DFT results

Calculations on Hf0.5Zr0.5O2 (Pca2₁) doped with Ce at 6.25% of the cation sublattice ((111) film at +1% biaxial strain, one quasi-random Hf15Zr15Ce2O64 cell, uniform polarization reversal with oxygen crossing the cation planes, through Pbcm) with r2SCAN+rVV10 (remark: this method missed its lab check; real films switch at far lower fields) yield an intrinsic coercive field from the path's steepest slope (forward) of 15.4 MV/cm and an intrinsic coercive field from the path's steepest slope (backward) of 15.8 MV/cm.
With DFT (r2SCAN), we obtain for hcp Ru (10-12)[1-210] symmetric tilt grain boundary containing W (substituting for Ru 2.9 Å from the boundary plane, one solute atom per 0.69 nm²) (remark: this method missed its lab check) a segregation energy from a substitutional site in bulk Ru (negative if bound) of -0.10 eV.
Calculations on an O atom (bonded to 2 In, 1 Ga and 1 Zn; 2.43 Å from the defect) at interstitial H (charge -1; as H on metal; nearest metals Zn at 1.8 Å, In at 1.9 Å, Zn at 2.5 Å, Ga at 2.8 Å and In at 3.1 Å) in amorphous InGaZnO4 of low density (5.53 g/cm³) with DFT (r2SCAN) (remark: such values missed their lab check; a learned potential made the glass; usually not the lowest form at this charge) yield a quadrupole coupling C_Q of ¹⁷O of 2.93 MHz and a field-gradient asymmetry η of 0.53.
Calculations on a free-standing 1.33 nm thick (100) film of Rh [Fm-3m] (7 atomic layers) with RPBE on rescaled r2SCAN geometries (remark: this method missed its lab check on elements' work functions) yield a work function of 4.87 eV.
Calculations on a substrate-free HfO2 film 6 cation layers thick, cut parallel to the (010) plane of the monoclinic P21/c crystal (at +3% biaxial strain, bare) with HSE06 on r2SCAN+rVV10 geometries (remark: not checked against measurements; the k-mesh can miss a band edge) yield an ionisation energy (mean of both faces) of 8.76 eV, an electron affinity (mean of both faces) of 3.45 eV and a computed band gap (counting any surface states) of 5.31 eV.
With ωB97M-V/SMD//B3LYP-D4, we obtain for F⁻-induced Ge–Si bond scission in the SiGe model cluster GeF3-SiH3 in water (3 further explicit waters, etchant at 1 mol/L, associative path) (remark: this method missed its lab check; no saddle was found, so a constrained structure stands in for it) an electronic energy of the first transition state relative to the separated reactants (Ge-F forms) of -28.0 kJ/mol.
With r2SCAN+rVV10//rev-vdW-DF2, we obtain for the reaction CH3CHCHC* → CH2CHCHC* + H* on Al/Rh-terminated RhAl(110) (remark: the same calculation in rev-vdW-DF2 missed its lab check; the barrier may be far too high, as the path may not begin at the reactant's lowest pose) an activation barrier from the adsorbed reactant of 0.91 eV.
Calculations on a Ge dangling bond (backed by two Si and one Ge) with added H near the interface of SiO2 on relaxed Si0.5Ge0.5(001) (1.4 Å into the Si0.5Ge0.5 from interface 1) with DFT (r2SCAN) (remark: one site in one model; a lower structure may be missing; the same calculation in HSE06 missed its lab check) yield a binding energy (positive if bound) relative to interstitial H 8.6 Å into the Si0.5Ge0.5 (Fermi level at the VBM of Si0.5Ge0.5) of 2.02 eV, a binding energy (positive if bound) relative to interstitial H 8.6 Å into the Si0.5Ge0.5 (Fermi level at mid-gap of Si0.5Ge0.5) of 2.08 eV and a binding energy (positive if bound) relative to interstitial H 8.6 Å into the Si0.5Ge0.5 (Fermi level at the CBM of Si0.5Ge0.5) of 1.55 eV.
Calculations on decomposition of adsorbed Ti(CH3)Cl to adsorbed TiCl and adsorbed CH3 on N/Ti-terminated TiN(100) with harmonic transition-state theory on optB88-vdW//rev-vdW-DF2 (remark: the same calculation in rev-vdW-DF2 missed its lab check on barriers) yield a log10 of the forward rate constant in s⁻¹ (200 °C) of -3.7, a log10 of the forward rate constant in s⁻¹ (300 °C) of -0.7, a log10 of the forward rate constant in s⁻¹ (400 °C) of 1.4 and a log10 of the backward rate constant in s⁻¹ (300 °C, per site at unit coverages) of 10.5.
With r2SCAN+rVV10, we obtain for the reaction N-SiH(NMe2)2* + H → N-SiH(NMe2)(NMeCH2)* + H2 (hydrogen abstraction by a radical; following N-H* + SiH(NMe2)3 → N-SiH(NMe2)2* + HNMe2; the grafted Si is bonded to one NH of the surface) on β-Si3N4(0001) terminated with 6.0 NH2 and 6.0 NH groups per nm² (1.50 nm² cell) (remark: not checked against measurements) an activation barrier (from the adsorbed state) of 0.00 eV, a transition-state energy (relative to the separated reactants) of -0.11 eV, a reverse barrier (from the adsorbed products) of 0.54 eV and an overall barrier (largest rise from any state to a later one, desorption included) of 0.03 eV.
Calculations on MoCl5 adsorbed on a full inhibitor layer of acetic acid (bound by AcOH + OH* → C2H3O2* + H2O; 0.7 per nm²) on methyl-terminated amorphous SiO2 with residual OH (2.8 Si-CH3 and 1.4 OH per nm²), a model of SiOCH (1.45 nm² cell) with r2SCAN+rVV10 (remark: one patch of a glass that a learned potential made; the slab may have a lower form) yield a shortest distance from the molecule's Cl to the surface's O of 3.00 Å, a height of the precursor's Mo above the undisturbed layer's top heavy atom of 1.1 Å and a net Bader charge of the adsorbed molecule of -0.01 e.
With B3LYP-D4/C-PCM with 12 explicit outer waters, we obtain for aqueous [Au(C3H3O4)(OH)]⁻ (linear, singlet, ligand bound by 1 carboxyl O, protonated at carboxyl O; ligand, in any protonation state: malonate) a mean bond length from Au to the ligand's carboxyl O of 2.066 Å, a mean bond length from Au to hydroxide of 2.011 Å, a number of hydrogen bonds donated to the outer waters of 1 and a number of hydrogen bonds accepted from the outer waters of 6.
With rev-vdW-DF2//r2SCAN+rVV10, we obtain for the reaction Al* + 3 F* + 2 Hhfac(g) → Al vacancy + AlF(hfac)2(g) + 2 HF(g) at a top Al atom (originally bonded to 4 F and 2 O) on amorphous AlOF (in a rebuilt form of the surface, 1.39 nm² cell) (remark: r2SCAN+rVV10 missed its lab check on which materials etch; one site of one small amorphous model) an overall reaction energy per atom removed of 3.84 eV.
With PBEsol (partly with r2SCAN force constants) + T-matrix and Boltzmann transport, we obtain for the point defect Ti(Ga) in wurtzite GaN (charge +1, no free-carrier scattering, averaged over directions) (remark: the same calculation in r2SCAN missed its lab check on dopants that give free carriers; the defect's scattering is probably a little low; from a small supercell, whose images affect the defect strongly) a lattice thermal conductivity at 300 K (1e17 defects/cm³) of 224 W/(m K), a lattice thermal conductivity at 300 K (1e18 defects/cm³) of 223 W/(m K), a lattice thermal conductivity at 300 K (1e19 defects/cm³) of 215 W/(m K), a lattice thermal conductivity at 300 K (1e20 defects/cm³) of 168 W/(m K) and a lattice thermal conductivity at 300 K (1e21 defects/cm³) of 81.6 W/(m K).
With DFT (PBEsol), we obtain for tetragonal (P42/nmc) HfO2 with Ti on 6.25% of the cation sites (stress-free, one quasi-random Hf30Ti2O64 cell) (remark: the same calculation in r2SCAN+rVV10 missed its lab check) an energy relative to the polar Pca21 phase of 57.5 meV per formula unit.
Calculations on an In atom (bonded to 5 O; 3.76 Å from the defect) at an O vacancy holding two H (charge 0; as two H on metals; the missing O was bonded to 1 In, 1 Ga and 2 Zn; nearest metals In at 1.9 Å, Ga at 2.0 Å, Zn at 2.1 Å, Zn at 2.2 Å and Zn at 3.6 Å) in In-Ga-Zn oxide (amorphous, 2:1:1 metal atomic ratio) with LAK on r2SCAN geometries (remark: such values missed their lab check, which had only other elements; a learned potential made the glass) yield a quadrupole coupling C_Q of ¹¹⁵In of 223 MHz.
Calculations on the first intermediate in the aqueous cleavage of the Si-O bond of Si(CH3)(OH)2-OSiH3 (a cluster model of a low-k organosilicate) by water (helped by H2SO4) (3 further explicit waters, etchant at 1 mol/L, its parts already together, associative path; at this point: adduct) with ωB97M-V/SMD//B3LYP-D4 yield a Si-O Wiberg bond order (bond to the leaving group) of 0.55, an intrinsic atomic orbital charge on the central Si of 1.77 e and an intrinsic atomic orbital charge on the leaving O of -0.99 e.
With r2SCAN+rVV10, we obtain for a perovskite SrTiO3 supercell of 4 formula units with 1 Ti replaced by Y and another 1 by Ta (lowest arrangement found, stress-free, space group P1) (remark: not checked against measurements) an effective coordination number of Ti of 5.1, a largest displacement of Ti from its ideal site of 0.21 Å, a mean bond length of Y of 2.201 Å, a shortest bond of Y of 2.185 Å, an effective coordination number of Y of 6 and a largest displacement of Y from its ideal site of 0.07 Å.
Calculations on glide on (11-22) with slip vector 1/3[-1-123] in Hf [#194] with LDA on r2SCAN geometries (remark: not checked against measurements) yield a unstable stacking fault energy (also relaxed sideways) of 912 mJ/m².
Calculations on TiCl3 adsorbate on the silicon-terminated (111) face of TiSi2 in the C54 structure with r2SCAN+rVV10//rev-vdW-DF2 (remark: the same calculation in rev-vdW-DF2 missed its lab check) yield an adsorption energy (negative if bound) of -1.80 eV and a formation energy (against Ti(s), HCl(g) and H2(g)) of -4.83 eV.
With PBE0-D3(BJ), we obtain for gaseous Zr(NCO)4 a Zr-N distance (centre to ligand) of 2.020 Å, an intrinsic atomic orbital charge on the central Zr of 1.62 e and a Bader charge on the central Zr of 2.62 e.
With DFT (r2SCAN), we obtain for substitutional Cl on the Si site at the coherent C54 TiSi2(001)/O-terminated α-quartz SiO2(0001) interface (substituting on the most compressed Si site, one solute atom per 0.59 nm², matched at 1:1 surface cells, rotated by 0.1°, SiO2 strained by -2.9% and -3.4%, with a the shortest axis and c the longest) (remark: not checked against measurements; an idealized interface, with no sites tried inside the SiO2; the solute relaxes over 1 Å off that site) a segregation energy from a substitutional site in bulk TiSi2 (negative if bound) of -1.61 eV.
With r2SCAN with HSE06 band edges, we obtain for the point defect Re(Si) in zinc-blende GeSi (with the pure elements as reservoirs) (remark: not checked against measurements) a formation energy with Fermi level in mid gap of 3.14 eV and a most stable charge with Fermi level in mid gap of -1 e.
Calculations on Si2H6 adsorbed on a-Al2O3 (7.2 OH/nm²) (1.11 nm² cell) with transition-state theory on optB88-vdW//r2SCAN+rVV10 (remark: not checked against measurements; includes a surface proton's move; one patch of a glass that a learned potential made; the slab has a lower form) yield a Arrhenius activation energy of molecular desorption (250 °C) of 0.60 eV, a log10 of the rate constant of molecular desorption in s⁻¹ (150 °C) of 8.8, a log10 of the rate constant of molecular desorption in s⁻¹ (250 °C) of 10.2, a log10 of the rate constant of molecular desorption in s⁻¹ (350 °C) of 11.1 and a log10 of the rate constant of molecular desorption in s⁻¹ (450 °C) of 11.8.
Calculations on the reaction [B(OH)3–F]⁻(aq) + H2O (B–F bond scission) (3 further explicit waters, in pure water, dissociative path) with ωB97M-V/SMD//B3LYP-D4 (remark: this method missed its lab check) yield a Gibbs energy of the reactant complex relative to the separated reactants (25 °C) of 8.1 kJ/mol, a Gibbs energy of the first transition state relative to the separated reactants (B-F breaks, 25 °C) of 34.5 kJ/mol, a Gibbs energy of the intermediate relative to the separated reactants (with the bond broken and nothing in its place, 25 °C) of 5.8 kJ/mol, a Gibbs energy of the second transition state relative to the separated reactants (B-O forms, 25 °C) of 41.3 kJ/mol and a Gibbs energy of the product complex relative to the separated reactants (25 °C) of 36.9 kJ/mol.
With DFT (r2SCAN), we obtain for a Ga atom (bonded to 5 O; 2.52 Å from the defect) at an O vacancy (charge +2; the missing O was bonded to 3 Ga; nearest metals Ga at 2.4 Å, Ga at 2.5 Å, Ga at 2.6 Å, Ga at 2.8 Å and Zn at 3.0 Å) in gallium zinc oxide (amorphous, 2 Ga per 1 Zn) (remark: such values missed their lab check; a learned potential made the glass; includes a lasting rearrangement of the glass) a quadrupole coupling C_Q of ⁷¹Ga of 24.9 MHz and a field-gradient asymmetry η of 0.26.
With rev-vdW-DF2, we obtain for the IrF6/CH3CH2OH process for Ir, IrF6(g) + 3 CH3CH2OH(g) → Ir(s) + 3 CH3CHO(g) + 6 HF(g) (remark: this method missed its lab check, putting depositions too far uphill) an electronic reaction energy of -3.34 eV, a reaction free energy with each gas at 1 bar (200 °C) of -7.28 eV, a reaction free energy with each gas at 1 bar (300 °C) of -8.01 eV and a reaction free energy with each gas at 1 bar (400 °C) of -8.74 eV.
With r2SCAN+rVV10, we obtain for the etch step (*Si)2SiBr2 + F(g) → (*Si)SiBr2F + *Si• (F• breaking the Si-Si back bond; once the site has reacted with 1 Br2) on Si(100)-(2×1), with one Br on each dimer atom (1.18 nm² cell) (remark: includes the strain of a crowded layer; its electronic state is in doubt; one ligand starts as a bridge to another atom; other bonds change too) a zero-point correction to the reaction energy (from the separated reactants to the product) of 0.06 eV.
With ωB97M-V without VV10//ωB97X-D3(BJ), we obtain for gaseous CHI3 (name: triiodomethane) (remark: not checked against measurements) a mean static electronic polarizability of 17.1 Å³.
With optB86b-vdW on r2SCAN geometries, we obtain for platinum impurity atoms dissolved in C1 Ta1 [#225] (rich limits set by the pure elements or spontaneous vacancies, ignoring other compounds) (remark: not checked against measurements) an equilibrium activation energy of diffusion as an interstitial, from its most stable site (Ta-rich) of 7.97 eV and an equilibrium activation energy of diffusion as an interstitial, from its most stable site (C-rich) of 7.52 eV.
Calculations on a Zn atom (bonded to 4 O; 3.74 Å from the defect) at interstitial H (charge -1; as a hydroxyl; nearest metals Zn at 2.5 Å, Ga at 2.5 Å, In at 2.8 Å, Zn at 2.8 Å and In at 3.0 Å) in In-Ga-Zn oxide (amorphous, 2:2:1 metal atomic ratio) with DFT (r2SCAN) (remark: such values missed their lab check; a learned potential made the glass; metals trap two of the electrons, and in HSE06 such forms are almost never as stable as charge +1) yield a quadrupole coupling C_Q of ⁶⁷Zn of -16.4 MHz and a field-gradient asymmetry η of 0.72.
With r2SCAN with semicore states, we obtain for a Ga atom (bonded to 5 O at 1.81 to 2.11 Å) in indium gallium oxide (amorphous, 1 In per 1 Ga) (defect-free, quenched sample 4) (remark: such values missed their lab check; a learned potential made the glass) a quadrupole coupling C_Q of ⁷¹Ga of -19.9 MHz.